Simulation summary

1. intermetallic LaAgCu (C2/m), (110)-oriented surface, 7.7 Å film: r2SCAN average nearest-neighbor distance ⟨dNN⟩ 2.684 Å, vertical distance between the film's topmost and bottommost nuclei 6.692 Å, closest atom–atom distance 2.469 Å
2. intermetallic Au2Cu3, (001) slab, about 15 Å thick, with Pd for the outermost Au: HSE06 calculated VBM–CBM gap 0.00 eV
3. corundum-type titanium(III) oxide (R-3c), In incorporated on the Ti sublattice (InTi), 1 in 16: r²SCAN+rVV10 substitutional energy 4.42 eV
4. H2Cd2SO6 (C2/c), Sb incorporated on the Cd sublattice (SbCd), 12.5% Sb: r2SCAN calculated largest Eg near the Fermi energy 2.904 eV, calculated E_gap (HOMO-LUMO) 0.000 eV
5. PtNi3Si2 (platinum nickel silicide) (P4mm), neutral Ni vacancy (VNi) (13-fold site), 24-atom cell, from the pure elements: MS2 (remark: doubtful: it includes the strain energy of another functional's geometry) formation energy E_f 1.33 eV
6. Ti2Ni3CuAl2 (P3m1), Co substituting for Ni (next to 3 Al, 1 Cu, 3 Ni and 4 Ti), 1 in 12: GAM density of states N(E) averaged over approximately EF ± 0.4 eV 0.719 states/eV per atom
7. MnPdTe2 (manganese palladium telluride) (R3m), freestanding sheet, 3 layers: HSE06 density of states N(E) averaged over approximately EF ± 0.2 eV 0.359 states/eV per atom, DOS spin polarization near EF 24.62 %, maximum local spin moment 4.351 μB
8. ordered AlAs0.5Sb0.5 (R-3m): PET-OMat-S (machine-learned potential) ΔEf -0.07 eV/atom
9. ZnAlInSiN4 (I-4): HSE06 cell volume per atom 11.4 Å3/atom
10. Ca3MgN (calcium magnesium nitride) (Pm-3m), Pb incorporated on the Mg sublattice (PbMg), 1 in 8: r2SCAN substitutional energy -2.16 eV
11. Cs2HgF6 (cesium mercury fluoride) (Fm-3m): SevenNet-0 (machine-learned potential) ΔEf -1.79 eV/atom
12. intermetallic Mo2Ru4CuAl (R-3m), (11-20)-oriented surface, 10.6 Å film: LDA density of states N(E) averaged over approximately EF ± 0.2 eV 0.601 states/eV per atom
13. MgRh2, (10-10) film, about 13 Å thick, with In for the outermost Mg: vdW-DF-C09 density of states N(E) averaged over approximately EF ± 0.2 eV 0.853 states/eV per atom
14. wadsleyite (magnesium orthosilicate), Pt incorporated on the Si sublattice (PtSi), 1 in 8: HISS calculated E_gap (HOMO-LUMO) 3.029 eV, total spin moment ms of the cell 2 μB, maximum local spin moment 0.913 μB
15. Cu2ZnO4 (copper zinc oxide) (R3m), neutral O vacancy (VO) (site 2 of 4), 28-atom cell, from the pure elements: r²SCAN+rVV10 formation energy E_f 0.51 eV
16. Rb5SrK2Zn4Ge4 (P1), close pair: r2SCAN (remark: doubtful) total spin moment ms of the cell 0.000 μB